(100) AsCrFe surface (P4/nmm), 8.9 Å film; DFT-PBEsol (remark: doubtful); mean distance to the nearest neighbour: 2.373 Å; distance between the film's outermost nuclei: 7.416 Å; shortest distance between two atoms: 2.355 Å
In4AlP4Sb (I-4), (100) surface, 18.7 Å film; DFT-PBEsol; mean distance to the nearest neighbour: 2.491 Å; distance between the film's outermost nuclei: 17.93 Å; shortest distance between two atoms: 2.269 Å
(11-20) wurtzite zinc sulfide surface, 9.5 Å film; DFT-PBEsol; mean distance to the nearest neighbour: 2.277 Å; distance between the film's outermost nuclei: 7.819 Å; shortest distance between two atoms: 2.233 Å
(100) ordered Sn0.5Ge0.5O2 surface (Cmmm), 6.5 Å film; DFT-PBEsol; mean distance to the nearest neighbour: 1.894 Å; distance between the film's outermost nuclei: 6.319 Å; shortest distance between two atoms: 1.778 Å
AuCuSn2, (10-10)-cut slab, about 7 Å thick, with In for the outermost Sn; DFT-PBEsol; mean distance to the nearest neighbour: 2.623 Å; height between the outermost atoms: 5.508 Å; distance from a replaced site to the nearest atom of the rest of the film: 2.624 Å
(11-20) ordered Hg0.5Cd0.5S0.5Te0.5 surface (R3m), 6.6 Å film; DFT-PBEsol; mean distance to the nearest neighbour: 2.567 Å; distance between the film's outermost nuclei: 5.066 Å; shortest distance between two atoms: 2.473 Å
PdCo2Si6 (P-3m1), (10-10) surface, 6.5 Å film; DFT-r2SCAN; mean distance to the nearest neighbour: 2.281 Å; distance between the film's outermost nuclei: 5.495 Å; shortest distance between two atoms: 2.217 Å
(100) HfMoO5 surface (Pmn21), 5.7 Å film; DFT-PBEsol; mean distance to the nearest neighbour: 1.826 Å; distance between the film's outermost nuclei: 6.100 Å; shortest distance between two atoms: 1.682 Å
(11-20) Si2TaTi surface (P-6m2), 8.7 Å film; DFT-PBEsol; mean distance to the nearest neighbour: 2.564 Å; distance between the film's outermost nuclei: 7.152 Å; shortest distance between two atoms: 2.528 Å
TaV2W3 (Cmmm), (010) surface, 4.4 Å film; DFT (LDA); mean distance to the nearest neighbour: 2.539 Å; distance between the film's outermost nuclei: 2.232 Å; shortest distance between two atoms: 2.484 Å
Ti2NbN3 (I4/mmm), (001) surface, 6.4 Å film; DFT-r2SCAN; mean distance to the nearest neighbour: 2.090 Å; distance between the film's outermost nuclei: 4.496 Å; shortest distance between two atoms: 2.016 Å
(010) ordered Sc0.8Al0.2N surface (Immm), 8.9 Å film; DFT-r2SCAN; mean distance to the nearest neighbour: 2.150 Å; distance between the film's outermost nuclei: 6.700 Å; shortest distance between two atoms: 2.055 Å
(0001) 4H-copper surface (P63/mmc), 4.1 Å film; DFT-PBEsol; mean distance to the nearest neighbour: 2.506 Å; distance between the film's outermost nuclei: 2.039 Å; shortest distance between two atoms: 2.506 Å
Al4As3Sb (Cm), (010) surface, 10.4 Å film; DFT-PBE; mean distance to the nearest neighbour: 2.490 Å; distance between the film's outermost nuclei: 9.192 Å; shortest distance between two atoms: 2.438 Å
(110) cadmium oxide surface (Fm-3m), 20.3 Å film; DFT-PBE; mean distance to the nearest neighbour: 2.340 Å; distance between the film's outermost nuclei: 18.34 Å; shortest distance between two atoms: 2.270 Å
Ta2O5 (Pmmn), (010) surface, 6.5 Å film; DFT-PBEsol; mean distance to the nearest neighbour: 1.924 Å; distance between the film's outermost nuclei: 4.528 Å; shortest distance between two atoms: 1.875 Å